formula; space group; system; theory; direction-averaged μe at room temperature [cm² V⁻¹ s⁻¹]; longitudinal electron mobility (parallel to stress, 300 K) [cm² V⁻¹ s⁻¹]; average electron mobility perpendicular to the stress at room temperature [cm² V⁻¹ s⁻¹]; orientation-averaged mobility of holes at room temperature [cm² V⁻¹ s⁻¹]; hole mobility along the stress direction at room temperature [cm² V⁻¹ s⁻¹]; average hole mobility perpendicular to the stress at room temperature [cm² V⁻¹ s⁻¹]
ordered In0.25Ga0.25Al0.5P; P-42m; +1.6% uniaxial strain along [001]; PBEsol on HSE06 bands + SOC; 224.6; 264.9; 204.5; 169.9; 155.9; 176.9